First-principles data

## AlAs (F-43m) with Te replacing 1.56% of the As atoms (3.4×10²⁰ cm⁻³), periodically repeated neutral impurity with -43m point symmetry, at the pure host's r2SCAN lattice constants
r²SCAN results
remark: not checked against measurements
average bond length around Te: 2.688 angstrom
magnitude of the Te off-centring from the lattice site: 0.00 angstrom
average nearest-neighbor distance of the replaced atom in the undoped crystal: 2.459 angstrom